First-principles data

We ran r2SCAN meta-GGA on Sr3(BO3)P (10-11) (space group P63/mmc, no. 194) (terminated by half a plane of P, with Sr beneath) and found that its occupied surface-state level above the bulk VBM is 0.54 eV, its empty surface state depth below EC is 1.25 eV and its mean in-plane tensile surface stress is 1.2 N/m.